Simulation summary

At the r²SCAN level, Ba₃BiO₆Rb in R3̄c, no. 167 shows an electric field gradient Vzz at O of 9.96 ×10²¹ V/m², an EFG asymmetry parameter η at the O site of 0.18, an O NQCC (absolute value) of 6.17 MHz and a highest O NQR frequency of 1.84 MHz. According to r²SCAN, C₂CuO₆Rb in R3̄, no. 148 has a net magnetization of 0.20 Bohr magnetons per atom.